According to PBE, orthorhombic W2CoNi intermetallic (space group #47) (remark: doubtful: it includes the strain energy of another functional's geometry) has a ΔH_f of 0.1 eV/atom.
At the PET-OMat-S (machine-learned potential) level, tetragonal Mo3Al5 intermetallic (space group #123) shows a ΔH_f of -0.1 eV/atom.
At the LAK level, tetragonal cadmium tin selenide (Cd3SnSe4) (space group #123) (remark: doubtful: it includes the strain energy of another functional's geometry) shows a ΔH_f of -0.5 eV/atom.
At the PBEsol level, Ni3PdIn2 (space group P-6m2) shows a ΔH_f of -0.1 eV/atom.
According to WC, hexagonal Ta2WCN2 (space group #187) has a ΔH_f of -0.7 eV/atom.
According to PBE+D3(BJ), GaBP2 (space group R3m) has a ΔH_f of -0.2 eV/atom.
According to PET-OMAD-S (machine-learned potential), Hf3TiN4 (space group Pm-3m) has a ΔH_f of -1.9 eV/atom.
At the PBEsol level, Zr2TaSbN4 (space group P-6m2) shows a ΔH_f of -1.0 eV/atom.
At the MACE-MPA-0 (machine-learned potential) level, cubic NbWMoNi intermetallic (space group #216) shows a ΔH_f of 0.1 eV/atom.
At the PBEsol level, monoclinic ordered Mg0.75Zn0.25Se (space group #8) shows a ΔH_f of -1.1 eV/atom.
At the r2SCAN level, cubic PtCu2Al intermetallic (space group #225) shows a ΔH_f of -0.4 eV/atom.